{"formula": "Cs₂RbMnCl₆", "sg": "I4/mmm", "xc": "r2SCAN+U+rVV10 shifted to the HSE06 gap", "calculated energy difference ΔE (absorption onset minus band gap) [eV]": 0.14, "E_onset (direct absorption, α = 10/μm) [eV]": 3.40, "optical absorption coefficient for vertical transitions at a wavelength of 589 nm [per μm]": 1.7, "ideal solar cell efficiency for a 0.5 μm thick absorber with direct absorption only [%]": 15.6}
{"formula": "CsCaPSe₄", "sg": "P2₁/m", "xc": "r2SCAN+rVV10 shifted to the HSE06 gap", "calculated energy difference ΔE (absorption onset minus band gap) [eV]": 0.41, "E_onset (direct absorption, α = 10/μm) [eV]": 3.44, "optical absorption coefficient for vertical transitions at a wavelength of 589 nm [per μm]": 0.00, "ideal solar cell efficiency for a 0.5 μm thick absorber with direct absorption only [%]": 4.4}
{"formula": "Cs₂MoBrCl₅", "sg": "I4mm", "xc": "r2SCAN+U+rVV10 shifted to the HSE06 gap", "calculated energy difference ΔE (absorption onset minus band gap) [eV]": 1.03, "E_onset (direct absorption, α = 10/μm) [eV]": 2.87, "optical absorption coefficient for vertical transitions at a wavelength of 589 nm [per μm]": 0.024, "ideal solar cell efficiency for a 0.5 μm thick absorber with direct absorption only [%]": 7.1}
{"formula": "Cs₂KAu₃As₂", "sg": "R3̄m", "xc": "r2SCAN+rVV10 shifted to the HSE06 gap", "calculated energy difference ΔE (absorption onset minus band gap) [eV]": 0.45, "E_onset (direct absorption, α = 10/μm) [eV]": 2.33, "optical absorption coefficient for vertical transitions at a wavelength of 589 nm [per μm]": 0.38, "ideal solar cell efficiency for a 0.5 μm thick absorber with direct absorption only [%]": 15.5}